Computed values

the reaction WCl6* + Si(CH3)3* → WCl5* + SiCl(CH3)3* on W(110) | rev-vdW-DF2 (remark: this method puts whole depositions too far uphill) | ΔrE for separately adsorbed species: -2.45 eV
a 3-layer stack of GaSe in AbbA BaaB AbbA stacking, sites lettered from the bottom, anions in capitals | DFT (LDA) (remark: not checked against measurements) | distance between neighboring atomic planes at the interface of layers 1 and 2 from the bottom: 3.140 angstrom | distance between neighboring atomic planes at the interface of layers 2 and 3 from the bottom: 3.140 angstrom